Q: What does G₀W₀@HSE06 give for NaCl-type cadmium selenide (start: HSE06)?
A: The E_g^dir − E_g (HSE06+G0W0) is 1.39 eV.